We ran DFT (r2SCAN) on the neutral O vacancy (next to 1 Li and 1 Ru) in LiBa₄Ru₃O₁₂ (space group Im3̄m) (40-atom supercell, referenced to the pure elements) (remark: not the ground state; doubtful: it includes the strain energy of another functional's geometry) and found that its energy of formation is 2.12 eV.